Simulation summary

Crystal	Symmetry	Functional	B0 [GPa]
Rh3SrZn2	P6/mmm	PBEsol	132